With DFT-r2SCAN, we obtain for Sc2Nb4Sn3C3 (space group C2/c) a mean Sc Bader volume of 10.3 Å^3, a mean Nb Bader volume of 14.5 Å^3, a mean Sn Bader volume of 26.1 Å^3 and a mean C Bader volume of 13.1 Å^3. With DFT-r2SCAN, we obtain for Ca2Cu3Ga (space group P63/mmc) a mean Ca Bader volume of 13.7 Å^3, a mean Cu Bader volume of 19.1 Å^3 and a mean Ga Bader volume of 21.5 Å^3.